Computed values

Task: estimate the LAK on r2SCAN geometries result for an O atom (bonded to 2 In and 1 Ga; 3.20 Å from the defect) at interstitial H (charge -1; as H on metal; nearest metals Ga at 1.8 Å, In at 1.9 Å, Ga at 2.7 Å, Zn at 3.0 Å and In at 3.1 Å) in am-InGaZnO4 (remark: such values missed their lab check; a learned potential made the glass; usually not the lowest form at this charge).
Answer: ¹⁷O quadrupolar coupling constant C_Q 5.74 MHz